r2SCAN on HSE06 geometries run on alpha-Al2O3 in R-3c, Ru_i, charge +1, spin 1/2, about Ci symmetry, nucleus: Ru with 6 O at 2.08 to 2.23 Å and 2 Al at 2.23 to 2.24 Å, part of the defect and with the most spin finished: local spin population from Voronoi analysis = 0.759 electrons
r2SCAN + Landauer transport run on Si-decorated Σ9 (114)[1-10] symmetric tilt grain boundary in bcc W, substituting for W, 1.17 solute atoms per nm² (remark: this method missed its lab check on pure metals' clean boundaries; may not be converged) finished: RA_doped − RA_clean = 0.010 fΩ m², resistance-area product = 1.34 fΩ m², average electron reflection coefficient = 53.8 %, conductance per area from the Landauer formula = 0.4018 ×10¹⁵ S/m²
HSE06 run on zinc-blende GeSi, Fe_Si, an ordered alloy, in its lowest form at each charge (remark: not checked against measurements) finished: lowest principal value of the elastic dipole tensor for q = -2, E_F = E_VBM (positive = expansive) = 2.5 eV, intermediate principal component of the defect elastic dipole in charge state -2, Fermi energy at the valence-band maximum, positive for a defect that expands the host = 2.5 eV, maximum eigenvalue of the elastic dipole tensor P_ij for q = -2 and E_F = E_VBM (positive = expansive) = 3.7 eV
HSE06 on r2SCAN geometries run on amorphous InGaZnO4, Ga atom (bonded to 4 O; 3.61 Å from the defect) at interstitial H (charge -1; as H on metal; nearest metals Ga at 1.7 Å, Zn at 1.7 Å, Zn at 2.7 Å, Ga at 3.3 Å and Ga at 3.3 Å) (remark: such values missed their lab check; a learned potential made the glass; usually not the lowest form at this charge; includes a lasting rearrangement of the glass) finished: ⁷¹Ga quadrupolar coupling constant C_Q = 25.8 MHz